Calculated properties

According to PET-OMat-S (machine-learned potential), ordered Cd₀.₅Zn₀.₅Se [#166] has an average volume per atom of 22 Å³ per atom.
At the r2SCAN level, KScHf₂O₆ [#38] shows a theoretical density of 6.545 g/cm³, a mean NN distance of 2.085 Å, an a of 8.136 Å, a b lattice parameter of 5.659 Å, a unit-cell edge length c of 5.919 Å and an average of the 11 shortest interatomic distances from the Sc site of 2.695 Å.
At the GFN1-xTB (tight binding) level, SnGeSi₄ [#156] (-0.75% [11̄00] uniaxial strain) shows an average volume per atom of 24 Å³ per atom.
At the SevenNet-l3i5 (machine-learned potential) level, ordered Mg₀.₅Hg₀.₅S [#160] shows a G_H of 15.26 GPa, a Young's modulus (Voigt–Reuss–Hill average) of 41.35 GPa, an elastic tensor component C11 of 74.11 GPa, an elastic tensor component C12 of 40.00 GPa, an elastic tensor component C13 of 32.02 GPa and an elastic tensor component C33 of 72.28 GPa.
According to LAK, ZnSnO₂ [#107] has a calculated lowest direct band-gap energy E_dir of 1.724 eV.
At the PET-OMat-S (machine-learned potential) level, Li₂HgPb [#194] shows a lowest q = 0 optical phonon frequency ν_opt (minus sign if imaginary) of -45.25 1/cm.
At the PBE level, ordered ZnSe₀.₅Te₀.₅ [#156] shows an elastic tensor component C13 of 26.04 GPa, an elastic tensor component C33 of 95.72 GPa and an elastic tensor component C44 of 19.74 GPa.
According to MACE-MPA-0 (machine-learned potential), TiMoCo₆ [#187] ((0001) biaxial strain, ε = -1.2%) has an average volume per atom of 11 Å³ per atom.